compound	symmetry	system	method	remark	formation energy [eV]
Rb2KAu3Bi2	R-3m	neutral interstitial Au (Au_{i}), 32-atom cell, chemical potentials of the pure elements	PBEsol	doubtful	1.06
Zr2PbC	P63/mmc	neutral C vacancy, 32-atom cell, from the pure elements	HSE06	doubtful: it includes the strain energy of another functional's geometry	3.39
Pt5S2Se6Te2	Cm	neutral missing Te atom (VTe) (site 1 of 2), 30-atom cell, chemical potentials of the pure elements	rVV10	-	1.57
V5GaGe2	C2/c	neutral Ge on the Ga site (Ge_{Ga}), 32-atom cell, chemical potentials of the pure elements	r2SCAN	-	-0.30
CaGeO3	R-3	neutral missing Ge atom (VGe), 40-atom cell, chemical potentials of the pure elements	BLYP	doubtful: it includes the strain energy of another functional's geometry	9.74
FeIr2	P2_1/m	neutral missing Fe atom (VFe), 24-atom simulation cell, Ir-rich chemical potentials	PBEsol	-	2.06
Mo2Ir3Co3	Pm	neutral Co on the Ir site (CoIr) (site 1 of 3), 32-atom cell, chemical potentials of the pure elements	MACE-MPA-0 (machine-learned potential)	-	0.57
In2Sn3S7	P2_1/m	neutral missing Sn atom (VSn) (site 2 of 3), 48-atom cell, chemical potentials of the pure elements	HSE06	-	1.25
K2Mo3As3	P-6m2	neutral As on the Mo site (AsMo) (site 1 of 2), 32-atom cell, chemical potentials of the pure elements	HSE06	doubtful: it includes the strain energy of another functional's geometry	1.27
K3TiTa2O9	P-3m1	neutral missing O atom (VO) (next to 2 Ta), 30-atom cell, chemical potentials of the pure elements	PBEsol	-	0.55
Pb2SeTe	Pmmn	neutral missing Te atom (VTe), 32-atom cell, chemical potentials of the pure elements	HSE06	doubtful: it includes the strain energy of another functional's geometry	2.23
YPd6Ga4	P-6m2	neutral Y on the Pd site (YPd) (4-fold site), 33-atom cell, chemical potentials of the pure elements	optB88-vdW	doubtful: it includes the strain energy of another functional's geometry	1.72
La2Rh3ZnGe4	P-4m2	neutral Zn-on-Rh antisite (4-fold site), 30-atom cell, from the pure elements	PET-OMat-S (machine-learned potential)	-	0.18
Y3RhZn2	P4/mmm	neutral missing Y atom (VY) (8-fold site), 24-atom cell, chemical potentials of the pure elements	LDA	doubtful: it includes the strain energy of another functional's geometry	3.28
MgLa9Sn2	P4/mmm	neutral interstitial La (La_{i}), 24-atom cell, chemical potentials of the pure elements	r²SCAN-L	doubtful: it includes the strain energy of another functional's geometry	1.82
In2SnGeTe4	P2/m	neutral Ge on the In site (GeIn) (site 2 of 2), 32-atom cell, chemical potentials of the pure elements	BLYP	doubtful: it includes the strain energy of another functional's geometry	0.29